Calculated properties

Task: estimate the r²SCAN result for monoclinic AmMoO<sub>5</sub> (P2<sub>1</sub>/c).
Answer: d<sub>NN</sub>(Mo–O) 1.75 Å and d<sub>NN</sub>(Am–O) 2.10 Å

Q: What does r2SCAN+rVV10 give for orthorhombic KLiPuSe<sub>3</sub> (Cmcm)?
A: The electron density-of-states effective mass is 10 m0, the effective density of states at the conduction band edge at 300 K is 8e+20 cm⁻³, the energy difference from the first conduction band to the next with the same spin is 0.00 eV, the effective hole mass is 1.6 m0, the effective hole mass for density of states calculations is 3.5 m0 and the effective density of states in the valence band at 300 K is 1.6e+20 cm⁻³.

Task: estimate the r²SCAN result for Sc2NiPtGa4 (Amm2).
Answer: elastic stiffness constant C<sub>44</sub> 47.6 GPa, elastic stiffness constant C<sub>55</sub> 78.2 GPa and elastic stiffness constant C<sub>66</sub> 99.2 GPa

Q: What does r²SCAN give for Rb2Zn(H2P2O7)2·2H2O (P-1)?
A: The mean net atomic charge of Rb from Bader analysis is 0.91 e, the mean net atomic charge of Zn from Bader analysis is 1.47 e, the mean net atomic charge of H from Bader analysis is 0.66 e, the mean net atomic charge of P from Bader analysis is 3.87 e and the mean net atomic charge of O from Bader analysis is -1.50 e.